DFT results

wurtzite AlN (uniaxial strain ε = -0.5% along [0001]) was studied in DFT-r2SCAN, where its harmonic mean of the directional hole effective masses equals 0.681 m_0.
Within PET-OMat-S (machine-learned potential), ordered Sc$_{0.4}$In$_{0.2}$Ga$_{0.4}$N [R3m, No. 160] (remark: without LO-TO splitting) is found to have a top zone-centre optical mode of 643 cm^-1.
Within DFT-PBE, TaZrMo$_4$ [F$\bar{4}$3m, No. 216] (under an applied pressure of 10 GPa) is found to have a N(E) within ~0.2 eV of E$_F$ of 0.650 states/eV per atom.
Fe$_2$Co$_3$Pt [Cmmm, No. 65] was studied in revPBE (remark: doubtful: it includes the strain energy of another functional's geometry), where its E$_f$ equals 0.00 eV/atom.
Within DFT-PBEsol, MoVZrSi6 [P2] (+1.6% (001) biaxial strain) is found to have a N(E) within ~0.2 eV of E$_F$ of 0.383 states/eV per atom, a strain energy of 9.150 meV atom⁻¹ and an average in-plane stress (tensile positive) of 6.322 GPa.
Within PBE+D3(BJ), MoSTe [R3m] (at 1 GPa) is found to have an a of 3.313 Å, a unit cell dimension c of 18.73 Å, a crystal density of 7.150 g/cm³, a mean nearest-neighbour (NN) spacing of 2.511 Å, a shortest S–neighbor distance in the first coordination shell of 2.411 Å and a longest S bond length in the first coordination shell of 2.411 Å.
Within PET-OMAD-S (machine-learned potential), Si5Ge4Sn [R3m] (+1.6% biaxial strain in the (0001) plane, other dimensions held) is found to have a strain energy of 5.961 meV atom⁻¹ and an average in-plane stress (tensile positive) of 2.587 GPa.
Within DFT-PBEsol, ordered LaRu$_3$Si$_{0.5}$Ge$_{1.5}$ [P$\bar{6}$m2, No. 187] (ε$_{biax}$ = -1.2% in the (0001) plane) is found to have a N(E) within ~0.4 eV of E$_F$ of 0.887 states/eV per atom and an average in-plane stress (tensile positive) of -3.534 GPa.
Within DFT-PBEsol, Pt$_3$Fe$_3$Co$_2$ [P$\bar{4}$m2, No. 115] (in the unit cell of Mn$_3$Fe$_3$Co$_2$) is found to have a N(E) within ~0.2 eV of E$_F$ of 1.314 states/eV per atom, a spin polarization ratio near the Fermi energy of -34.26 % and a maximum local spin moment of 2.358 Bohr magnetons.
Within DFT-PBE, GdInGa2O6 [Cm] is found to have a maximum local spin moment of 6.771 Bohr magnetons.
Within DFT (LDA), Ru$_{11}$Pt [Pmm2, No. 25] is found to have a N(E) within ~0.4 eV of E$_F$ of 0.904 states/eV per atom.
Within DFT-PBEsol, Hf3TiO8 [P-4m2] (on the lattice of Hf3ZrO8) is found to have a calculated band gap E$_g$ of 2.17 eV.
As measured, unstrained ScCu (CsCl type, Pm-3m) has a band gap of 0 eV (a metal, no gap). Within RPBE, ScCu [Pm$\bar{3}$m, No. 221] (in the unit cell of ScAg) is found to have a calculated band gap E$_g$ of 0.00 eV.
Within AM05, ordered CuGa$_{0.5}$In$_{0.5}$O$_2$ [P$\bar{3}$m1, No. 164] is found to have an electron band mass of 0.43 m_0.
MgZn$_5$O$_6$ [Cm, No. 8] was studied in DFT-PBE, where its shortest Zn–neighbor distance in the first coordination shell equals 2.000 Å and its longest Zn bond length in the first coordination shell equals 2.016 Å.
AgCuAl2 [R3m] was studied in DFT-PBE, where its N(E) within ~0.2 eV of E$_F$ equals 0.296 states/eV per atom.